Q: What does revTPSS give for rhombohedral BaPt4 [R-3m]?
A: The volume is 19.3 Å³ per atom.

Task: estimate the r²SCAN result for cubic Ti4Re2O [Fd-3m].
Answer: volume 14.1 Å³ per atom